Compound  Space group  Case  Theory  Remark  Result
La2RhAu  R-3m  -  r2SCAN  -  gold electric field gradient (Vzz) 0.89 ×10²¹ V/m²; EFG asymmetry parameter η at the Au site 0.00; Au quadrupolar coupling constant CQ (absolute value) 11.7 MHz; highest zero-field quadrupole resonance frequency of the Au nuclei 5.86 MHz
CaCuN  P42/mmc  Ca on Cu's site, in the growth that favours it most  r2SCAN with HSE06 band edges  further charges may be stable  E_form at the VBM (q = +1) 0.54 eV
PtCaGe₂  Immm, orthorhombic  electron transport  HSE06 + spin-orbit coupling  -  Seebeck coefficient (1e+21 cm⁻³ doping, 900 K) -6 μV K⁻¹
KVH₂P₂O₆  Cmc2₁, orthorhombic  300 K  r2SCAN+U  -  Γ_4ph as a percentage of Γ_total for heat-carrying phonons 29; percentage of κ_lat carried by phonon coherences 20
ZrSiO4  I41/amd  F on O's site next to F on O's site  r2SCAN  the host may rearrange around F_O–F_O(-1)  (−/2−) double acceptor level above the valence band 5.28 eV
Ag2CdGeTe3Se  Cm  Cr on Ge's site  HSE06  -  (0/−) acceptor level above the valence band 0.33 eV; (0/−) acceptor level below the conduction band 0.31 eV
CuIr₂Mg₃  Cmmm, orthorhombic  193Ir Mössbauer resonance  r2SCAN  -  QS(Ir) -0.74 mm/s; iridium electric field gradient (Vzz) -4.78 ×10²¹ V/m²; EFG asymmetry parameter η at the Ir site 0.24
HfRh2Au  P4/mmm  197Au Mössbauer spectrum  r2SCAN  -  QS(Au) -0.85 mm/s; gold electric field gradient (Vzz) -7.97 ×10²¹ V/m²; EFG asymmetry parameter η at the Au site 0.00